Calculations on a Zr atom (bonded to 4 Cl, and to 2 O of the surface) of intact adsorbed ZrCl4 on hydroxylated (-111) face of monoclinic-phase HfO<sub>2</sub> bearing 2.3 terminal and 2.3 bridging OH groups per square nanometer (0.76 nm⁻² coverage) with r2SCAN on r2SCAN+rVV10 geometries (remark: at best metastable, as a reacted form is lower; a bond of the surface opens) yield a ground-state Bader charge of Zr of 2.48 e, a QTAIM charge of Zr in the presence of the core hole, including the hole's charge of 2.42 e and a Bader electrons gained by the adsorbate upon core-hole creation (overestimates the charge transfer) of 0.47.
Calculations on gaseous ZrF4(thf) (name: tetrafluoro(tetrahydrofuran)zirconium) with ωB97M-V//ωB97X-D3(BJ) (remark: not checked against measurements; the ion is at best metastable) yield a vertical electron detachment energy of the anion of 1.00 eV.
Calculations on anatase TiO2 with 1 Ce for Ti in 8 formula units (stress-free, space group Cmm2, the ideal anatase cell's axes a ≤ b) with LDA (remark: the same calculation in r2SCAN+rVV10 missed its lab check; functionals give different space groups; the cell is polar, so this may be a frozen ferroelectric's response) yield a soft-mode wavenumber along a of 61 cm-1, a soft-mode wavenumber along b of 87 cm-1, a frequency of the c-polarised soft phonon of 266 cm-1, a Δε<sub>soft</sub>/ε<sub>ion</sub> along a of 0.35, a fractional soft-mode contribution to ε<sub>ion</sub> along b of 0.12 and a Δε<sub>soft</sub>/ε<sub>ion</sub> along c of 0.12.
Calculations on a Si dangling bond (backed by two Si and one O) near the interface of HfO2/SiO2 on Si(001) (0.6 Å into the Si from interface 1, the upper (001) face of Si against SiO2, total charge 0, reaction: Si-H + H2O → Si-OH + H2) with r2SCAN+rVV10 + transition-state theory with a kT/h prefactor (remark: one path at one site in one model; the products have a lower arrangement; not checked against measurements) yield a log10 of the ZPE-corrected reverse rate constant in s⁻¹ at 125 °C of -6.3 and a log10 of the ZPE-corrected reverse rate constant in s⁻¹ at 400 °C of 1.8.